| formula | symmetry | case | method | remark | result |
|---|---|---|---|---|---|
| HfZrO4 | P-1 | Y on Hf's site, an ordered alloy, with the pure elements as reservoirs | r²SCAN with HSE06 band edges | not checked against measurements | energy of defect formation with the Fermi level at the gap centre 0.96 eV; q minimizing the formation energy E_f(q) at EF = Eg/2 above the VBM -1 e |
| alpha-Al2O3 | R-3c | Rh on Al's site, with the pure elements as reservoirs | HSE06 | a hybrid suits this metal reservoir poorly; not checked against measurements | energy of defect formation with the Fermi level at the gap centre 6.03 eV; q minimizing the formation energy E_f(q) at EF = Eg/2 above the VBM 0.00 e; E_form at the VBM (q = +2) 4.12 eV; E_form at the VBM (q = +1) 4.44 eV; E_form at the VBM (q = 0) 6.03 eV; E_form at the VBM (q = -1) 11.38 eV |
| GaN | - | Pt interstitial, Δμi = 0 for all elements, relative to the elemental phases | HSE06 | a lower state may be missing; a hybrid suits this metal reservoir poorly; not checked against measurements | energy of defect formation with the Fermi level at the gap centre 6.90 eV; q minimizing the formation energy E_f(q) at EF = Eg/2 above the VBM 0.00 e; E_form at the VBM (q = +4) 4.66 eV; E_form at the VBM (q = +2) 4.78 eV; E_form at the VBM (q = +1) 5.47 eV; E_form at the VBM (q = 0) 6.90 eV |
| Al₂MgO₄ spinel | - | Ge substitutional on Mg, Δμi = 0 for all elements, relative to the elemental phases | HSE06 | not checked against measurements | energy of defect formation with the Fermi level at the gap centre 4.06 eV; q minimizing the formation energy E_f(q) at EF = Eg/2 above the VBM 2 e; E_form at the VBM (q = +2) -3.12 eV; E_form at the VBM (q = 0) 6.09 eV |
| CuAu-ordered AlGaAs₂ | - | C substitutional on Ga, chemically ordered alloy, elemental reservoirs (Δμi = 0 for all species) | HSE06 | not checked against measurements | energy of defect formation with the Fermi level at the gap centre 5.01 eV; q minimizing the formation energy E_f(q) at EF = Eg/2 above the VBM 1 e; E_form at the VBM (q = +1) 4.09 eV; E_form at the VBM (q = 0) 5.36 eV; E_form at the VBM (q = -1) 6.90 eV |
| Ge | - | substitutional Na, Δμi = 0 for all elements, relative to the elemental phases | rev-vdW-DF2 with HSE06 band edges | an unsure finite-size correction; not checked against measurements | energy of defect formation with the Fermi level at the gap centre 1.92 eV; q minimizing the formation energy E_f(q) at EF = Eg/2 above the VBM -1 e |
| In₄AsP₃ | #215 | O interstitial, chemically ordered alloy, elemental reservoirs (Δμi = 0 for all species) | r²SCAN+rVV10 with HSE06 band edges | a lower state may be missing; not checked against measurements | energy of defect formation with the Fermi level at the gap centre -1.38 eV; q minimizing the formation energy E_f(q) at EF = Eg/2 above the VBM 0.00 e |
| ZnTe | - | Sn substitutional on Te, Δμi = 0 for all elements, relative to the elemental phases | rev-vdW-DF2 with HSE06 band edges | not checked against measurements | energy of defect formation with the Fermi level at the gap centre 2.44 eV; q minimizing the formation energy E_f(q) at EF = Eg/2 above the VBM -1 e |
| GeSi₃ | #115 | N substitutional on Ge, chemically ordered alloy, elemental reservoirs (Δμi = 0 for all species) | HSE06 | not checked against measurements | energy of defect formation with the Fermi level at the gap centre 1.76 eV; q minimizing the formation energy E_f(q) at EF = Eg/2 above the VBM 0.00 e; E_form at the VBM (q = +1) 1.46 eV; E_form at the VBM (q = 0) 1.76 eV; E_form at the VBM (q = -1) 2.54 eV |
| tetragonal ZrO₂ | - | Mn substitutional on Zr, at the chemical-potential limit giving the lowest formation energy, Δμ(Mn) = -2.88 eV, Δμ(Zr) = -7.84 eV (elemental references) | r²SCAN with HSE06 band edges | not checked against measurements | energy of defect formation with the Fermi level at the gap centre 1.16 eV |
| cristobalite-like GeSe₂ | #122 | B substitutional on Se, Δμi = 0 for all elements, relative to the elemental phases | r²SCAN+rVV10 with HSE06 band edges | not checked against measurements | energy of defect formation with the Fermi level at the gap centre 2.79 eV; q minimizing the formation energy E_f(q) at EF = Eg/2 above the VBM -1 e |
| 4H-SiC | P63mc | interstitial W, with the pure elements as reservoirs | r²SCAN with HSE06 band edges | a lower state may be missing; not checked against measurements | energy of defect formation with the Fermi level at the gap centre 9.75 eV; q minimizing the formation energy E_f(q) at EF = Eg/2 above the VBM 1 e |